Computed values

Q: What does r2SCAN meta-GGA give for a pair of substitutional Al and F atoms on the Cu sublattice of copper in Fm-3m (108-site supercell, 1.80 Å apart, on lattice sites 2.53 Å apart, sharing 4 host neighbours)?
A: The change in the relaxation volume on pairing is 1.7 Å³, the largest displacement of a host atom is 0.13 Å, the Bader charge of Al is 1.90 e, the shortest Al-Cu distance is 2.51 Å, the displacement of Al off the lattice site is 0.04 Å and the Bader charge of F is -0.88 e.